Crystal	Space group	Functional	Lowest Γ-point phonon frequency excluding acoustic modes (imaginary reported as negative) [cm^-1]
orthorhombic ordered Cd0.5Hg0.5Se0.25Te0.75	No. 42	PET-OMAD-S (machine-learned potential)	18.95